{"formula": "CaPtAl", "sg": "Pbcm", "case": "(010) surface, 3.8 Å film", "xc": "DFT (PBEsol)", "density of states within about 0.2 eV of the Fermi level [states/eV per atom]": 0.608}
{"formula": "Ba4InO", "sg": "I41/a", "case": "(001) surface, 18.0 Å film", "xc": "mBEEF", "remark": "doubtful: it includes the strain energy of another functional's geometry", "surface energy [J/m2]": 0.31}
{"formula": "U2N2Te", "sg": "I4/mmm", "case": "(101) surface, 3.7 Å film", "xc": "PBEsol+D3(BJ)-ATM", "work function [eV]": 2.41}
{"formula": "Hg6SSe2Te3", "sg": "P1", "case": "Sb_Te center (site 1 of 3), 1 in 9", "xc": "optB88-vdW", "remark": "doubtful: it includes the strain energy of another functional's geometry", "substitution energy [eV]": 0.85}
{"formula": "Zr6IrSn2", "sg": "P-62m", "case": "Bi substituting for Sn, 1 in 6", "xc": "r2SCAN+SOC", "remark": "doubtful: it includes the strain energy of another functional's geometry", "substitution energy [eV]": 0.37}
{"formula": "ordered Sn0.4375Ge0.5625", "sg": "P3m1", "case": "V_Sn^× center (site 2 of 7), 48-atom cell", "xc": "r2SCAN meta-GGA", "mean outward shift of the defect site's first shell of neighbours [Å]": -0.380, "largest shift of a host atom [Å]": 0.462}
{"formula": "Ag3In7Sn2", "sg": "P3m1", "xc": "HSE06 hybrid DFT", "density of states within about 0.4 eV of the Fermi level [states/eV per atom]": 0.335}
{"formula": "SrCaNiZn", "sg": "R3m", "case": "(11-20) surface, 8.3 Å film", "xc": "MS0", "remark": "doubtful", "density of states within about 0.2 eV of the Fermi level [states/eV per atom]": 0.541}